First-principles data

Within DFT (r2SCAN), SrTiO3 on top of GaN (remark: a learned potential made the glass) is found to have an insulator density of 3.831 g/cm³ and an insulator's optical permittivity of 3.481.
Within DFT (r2SCAN), Sm0.9Ti0.1O1.33N0.15 on top of 4H-SiC (remark: a learned potential made the glass) is found to have an insulator density of 6.717 g/cm³ and an insulator's optical permittivity of 4.251.
Within DFT (r2SCAN), amorphous Zn0.7Ti0.3O1.3 on 4H-SiC (remark: a learned potential made the glass) is found to have an insulator density of 4.759 g/cm³ and an insulator's optical permittivity of 4.250.
Mg0.9Al0.1O1.05 on top of monolayer MoS2 was studied in DFT (r2SCAN) (remark: a learned potential made the glass; this method failed its lab check), where its insulator density equals 2.874 g/cm³ and its insulator's optical permittivity equals 2.842.
Within DFT (r2SCAN), amorphous BTmO3 on GaN (remark: a learned potential made the glass) is found to have an insulator density of 6.220 g/cm³ and an insulator's optical permittivity of 3.060.
Ta0.9Zn0.1O2.35 on top of 4H-SiC was studied in DFT (r2SCAN) (remark: a learned potential made the glass), where its insulator density equals 6.752 g/cm³ and its insulator's optical permittivity equals 3.894.
Si0.6Ho0.4O1.8 on top of Si was studied in DFT (r2SCAN) (remark: a learned potential made the glass; this method failed its lab check), where its insulator density equals 4.749 g/cm³ and its insulator's optical permittivity equals 2.756.
GaO1.29N0.14 on top of GaAs was studied in DFT (r2SCAN) (remark: a learned potential made the glass; this method failed its lab check), where its insulator density equals 5.039 g/cm³ and its insulator's optical permittivity equals 3.616.
Al2Ge2O7 on top of 4H-SiC was studied in DFT (r2SCAN) (remark: a learned potential made the glass), where its insulator density equals 3.195 g/cm³ and its insulator's optical permittivity equals 2.501.
Zr0.8Mg0.2O1.8 on top of 4H-SiC was studied in DFT (r2SCAN) (remark: a learned potential made the glass), where its insulator density equals 4.892 g/cm³ and its insulator's optical permittivity equals 4.173.
Within DFT (r2SCAN), B2O3 on top of Si (remark: a learned potential made the glass; this method failed its lab check) is found to have an insulator density of 1.553 g/cm³ and an insulator's optical permittivity of 1.930.
Ti0.6Sc0.4O1.8 on top of 4H-SiC was studied in DFT (r2SCAN) (remark: a learned potential made the glass), where its insulator density equals 3.397 g/cm³ and its insulator's optical permittivity equals 4.338.